First-principles data

PBEsol ΔSCF on r²SCAN+rVV10 geometries run on OH-terminated α-cristobalite SiO2(101) bearing 4.9 single Si–OH groups per square nanometer, surface O atom (bonded to H and Si, and to Hf of the adsorbate; level with the adsorbate-free surface's top heavy atom) beside the adsorbed product of the step O-HfI3* + H2S → O-HfI2(SH)* + HI (earlier: HfI4 binds at O-H and loses I as HI), adsorbate coverage of 0.61 per nm² (remark: its lab check passed, but had no case like this; the product may have lower forms) finished: O 1s BE (vs. E_vac of the adsorbate-free surface, one-point calibration to experiment) = 539.32 eV, EB(O 1s) − EB(substrate O 1s) = 1.38 eV
PBEsol ΔSCF on r²SCAN+rVV10 geometries run on fluorinated monoclinic HfO2(-111), with 18.3 F per nm², O atom (bonded to C, and to Hf of the surface; accepting an H bond from O) of intact adsorbed hexafluoroacetylacetone (enol), coverage 0.76 per nm² (remark: its lab check passed, but had no case like this; the surface is metastable, as it has a lower form; a bond of the surface opens) finished: O 1s BE (vs. E_vac of the adsorbate-free surface, one-point calibration to experiment) = 539.03 eV, EB(O 1s) − EB(substrate O 1s) = 1.20 eV
PBEsol ΔSCF on r²SCAN+rVV10 geometries run on am-Al2O3 with a surface OH concentration of 7.2 per nm², O atom (bonded to C, and to Al of the surface) of intact adsorbed hexafluoroacetylacetone (enol), adsorbate coverage of 0.90 per nm² (remark: its lab check passed, but had no case like this; one small patch, and a learned potential made the glass; the surface is metastable, as it has a lower form) finished: O 1s BE (vs. E_vac of the adsorbate-free surface, one-point calibration to experiment) = 537.65 eV, EB(O 1s) − EB(substrate O 1s) = 1.61 eV